Computed values

[DFT (LDA)] AgCu2SbTe4 (I-42m), neutral V_Sb center, relative to the pure elements, supercell of 40 atoms (remark: doubtful: it includes the strain energy of another functional's geometry): defect formation enthalpy ΔHf = 1.9 eV
[r2SCAN+SOC] Nb4W2RuCu (R-3m), neutral W vacancy, 32-atom cell, from the pure elements (remark: doubtful: it includes the strain energy of another functional's geometry): defect formation enthalpy ΔHf = 1.4 eV
[DFT (PBEsol)] Sn2Sb2Te5 (Cm), neutral V_Sb center (site 1 of 2), relative to the pure elements, supercell of 36 atoms (remark: doubtful): defect formation enthalpy ΔHf = 1.0 eV
[DFT (PBEsol)] Ba2SrCr2O8 (R3m), neutral V_O center (site 4 of 4), relative to the pure elements, supercell of 26 atoms: defect formation enthalpy ΔHf = 4.6 eV
[DFT (PBEsol)] AuNiSb (F-43m), neutral V_Au center, relative to the pure elements, supercell of 24 atoms: defect formation enthalpy ΔHf = 0.7 eV
[MACE-MPA-0 (machine-learned potential)] Hf4Ir3Zn (I4/mmm), neutral Hf-on-Zn antisite, 32-atom cell, from the pure elements: defect formation enthalpy ΔHf = 0.9 eV
[DFT (r2SCAN)] HfSn3O8 (Immm), neutral V_O center (site 1 of 3), relative to the pure elements, supercell of 24 atoms: defect formation enthalpy ΔHf = 4.7 eV
[SevenNet-l3i5+D3(BJ) (machine-learned potential)] YSc4AlN6 (C2/m), neutral V_N center (site 1 of 4), relative to the pure elements, supercell of 36 atoms: defect formation enthalpy ΔHf = 3.4 eV